First-principles data

1. uncovered (110) surface of TiO2 in the rutile structure, etch step Br2(g) → Br (on 1 O) + Br (on 1 Ti) (Br2 breaking its Br-Br bond), 1.15 nm² surface cell: transition-state theory on RPBE//r²SCAN+rVV10 (remark: not checked against measurements; sensitive to the slab's thickness) log10 of the reaction rate per free site (s⁻¹) from the gas at 1 Torr and 25 °C -18.4, log10 of the reaction rate per free site (s⁻¹) from the gas at 1 Torr and 250 °C -9.8, log10 of the reaction rate per free site (s⁻¹) from the gas at 1 Torr and 600 °C -5.1